Calculated properties

Nb-Zn-In compound Nb3ZnIn2 (P4/mmm), under 9 GPa
functional: PBEsol
volume: 16.8 Å³ per atom

iron aluminum germanide Fe3AlGe2 (P6/mmm), AFM, alternating (0001) planes
functional: r2SCAN
volume: 14.6 Å³ per atom